Computed values

## OH-terminated α-cristobalite SiO$_2$(101) with 4.9 single Si-OH groups per nm², band of the S-H stretch of SH bonded to Hf (one mode per cell) at the reacting site after the step O-HfI3* + H2S → O-HfI2(SH)* + HI (earlier: HfI4 binds at O-H and loses I as HI), slab model with a cell area of 1.6 nm²
PBEsol results
remark: not checked against measurements; the product may have lower forms
per-cell infrared absorption intensity for light polarized normal to the surface: 0.1 km/mol